optB86b-vdW predicts that (HF)4(NF3) (P1) has a volume of 11.9 Å³ per atom.

r²SCAN gives orthorhombic B4MoTi2 (Imm2, no. 44) a net moment of 0.00 μB per atom.

rev-vdW-DF2 gives cubic ordered Mg0.25Cd0.75Se (P-43m, no. 215) a density of 4.96 g/cm³ and an energy above competing phases of 6 meV/atom.

a learned potential, which relaxed it where DFT didn't gives Tc4CoGe (P-6) a volume, as a learned potential alone relaxes it of 13.54 Å³ per atom, a formation energy, as a learned potential alone relaxes it of 0.026 eV per atom and an energy above rivals, as a learned potential alone relaxes it of 114 meV per atom.

r²SCAN, of the electrons alone, at long wavelengths predicts that stibnite (antimony trisulfide) (Pnma, no. 62) has a refractive index of 3.155 and a birefringence of 0.946. Experimentally, it has a refractive index of 3.308 (at 1550 nm, crystalline state, ellipsometry) and a size of the birefringence of 0.37 (stibnite, single crystal, at 431 nm, difference of two measured principal indices).

rev-vdW-DF2 gives rhombohedral Cl2NZr2 (R-3m, no. 166) a density of 4.97 g/cm³, an energy above competing phases of -17 meV/atom and a states at Fermi level of 0.23 per eV per atom.

r²SCAN+rVV10 predicts that δ-tantalum nitride has a net moment of 0.00 μB per atom.

r²SCAN gives SrZrO3 (R-3c) a density of 5.40 g/cm³, an energy above competing phases of 7 meV/atom and a cohesive energy of 6.79 eV/atom. In the lab, SrZrO3 (Pnma) shows a density of 5.48 g/cm³.